DFT results

Within DFT (PBEsol), ordered Au2Sn0.5Si0.5S3 [Cm, No. 8] (remark: doubtful) is found to have an electron band mass of 0.48 m_0. GaAlNP [Pmn2_1, No. 31] was studied in HSE06 hybrid DFT, where its electron band mass equals 0.19 m_0. ordered RbAuSe0.75S0.25 [Imm2, No. 44] was studied in DFT (PBEsol), where its electron band mass equals 0.37 m_0. Within rVV10, C3BrN [P21/m] (remark: doubtful: it relaxed to a cell whose proportions differ from the given one's by over 8%) is found to have an electron band mass of 0.96 m_0. AuGaS2 [I-42m, No. 121] was studied in TASK, where its electron band mass equals 0.88 m_0. InAl5P6 [R3, No. 146] was studied in r2SCAN meta-GGA, where its electron band mass equals 0.33 m_0. CaGa2S3Se [P1] was studied in r2SCAN meta-GGA, where its electron band mass equals 0.34 m_0. Within PBEsol+D3(BJ), ordered Zn0.5Cd0.5O2 [P2_1/c, No. 14] (remark: doubtful) is found to have an electron band mass of 1.29 m_0. Within M06-SX, Cd4S2SeTe [I-42m] is found to have an electron band mass of 0.12 m_0. Within r2SCAN meta-GGA, Mg2Cd4Se3STe2 [P1] is found to have an electron band mass of 0.15 m_0. Cs5AgCl4 [I4/mmm, No. 139] was studied in r2SCAN meta-GGA, where its electron band mass equals 0.40 m_0. B3N2As [C222, No. 21] was studied in HLE17, where its electron band mass equals 0.38 m_0.